Al/Rh-terminated RhAl(110) with adsorbed Rh(CH₂CHCH₂)₂ / rev-vdW-DF2 / smallest bond length between Rh of the adsorbate and Al of the surface: 2.39 Å / shortest Rh(adsorbate)–Rh(surface) bond length: 2.72 Å / smallest bond length between C of the adsorbate and Rh of the surface: 2.20 Å / longest Rh-C bond length in the adsorbate: 2.29 Å / d_Rh–H of the adsorbed species: 1.80 Å / d_C–H of the adsorbed species: 1.18 Å